Computed values

r2SCAN, from the Fermi surface predicts that trigonal Ti6Al2C (P-3m1, No. 164) has a mean plasma energy ħω_p of 1.95 eV.

r2SCAN, from the Fermi surface predicts that orthorhombic Ba4AlSi3 (Pmm2, No. 25) has a mean plasma energy ħω_p of 1.69 eV.

r2SCAN+rVV10, from the Fermi surface gives trigonal LiHf3Se6 (P-31m, No. 162) a mean plasma energy ħω_p of 2.74 eV.

r2SCAN, from the Fermi surface gives tetragonal Y2CoAl8 (P4/mmm, No. 123) a mean plasma energy ħω_p of 4.50 eV.

r2SCAN, from the Fermi surface gives D019 Ti3In (P6_3/mmc, No. 194) a mean plasma energy ħω_p of 2.25 eV.

r2SCAN+rVV10, from the Fermi surface predicts that Nb2Se3 (P21/m) has a mean plasma energy ħω_p of 1.81 eV.

r2SCAN, from the Fermi surface gives hexagonal Ta5N6 (P6_3/mcm, No. 193) a mean plasma energy ħω_p of 3.07 eV.

r2SCAN, from the Fermi surface predicts that orthorhombic Au5ZnGa (Cmcm, No. 63) has a mean plasma energy ħω_p of 6.47 eV.